At the BLYP level, SrPbZr2O6 (space group Amm2) (lattice fixed to that of CaPbZr2O6) shows a theoretical direct band gap of 3.396 eV.
According to PBE, cubic Li3Bi (space group Fm-3m) (+1.2% biaxial strain in the (001) plane) has a theoretical direct band gap of 1.041 eV.
At the LDA level, AlBN2 (space group P-6m2) (under an applied pressure of 2 GPa) shows a theoretical direct band gap of 2.145 eV.
According to LDA, Ge4SSe2Te (space group Pm) (-1% axial strain in the [010] direction) has a theoretical direct band gap of 0.702 eV.
At the r²SCAN+rVV10 level, KLaHf2O6 (space group P4/mmm) shows a theoretical direct band gap of 4.266 eV.
According to PBE0@PBE, Sn5MgO6 (space group P4mm) (+0.8% (001) biaxial strain) has a theoretical direct band gap of 2.689 eV.
Experimentally, unstrained SiC (cubic, F-43m) has a smallest direct gap of 6.0 eV (300 K). According to HSE06@PBE, 3C-SiC (space group F-43m) (+1.2% uniaxial strain along [001]) has a theoretical direct band gap of 5.764 eV.
At the PBE0 level, Sn3SiO8 (space group R-3) (+3% axial strain in the [11-20] direction) shows a theoretical direct band gap of 3.546 eV.
At the HSE06@PBE level, Ga3PAs2 (space group P3m1) (ε = -3% along [1-100], all other strain components zero) shows a theoretical direct band gap of 1.534 eV.
At the LDA level, Mg2ZrTiO6 (space group Pmm2) shows a theoretical direct band gap of 2.950 eV.
According to RPBE, H2GeMoO6 (space group R-3) (on the lattice of H2SnMoO6) has a theoretical direct band gap of 1.649 eV.
According to HSE06@PBE, pyrite-type CdSe2 (+1% (001) biaxial strain) has a theoretical direct band gap of 1.568 eV.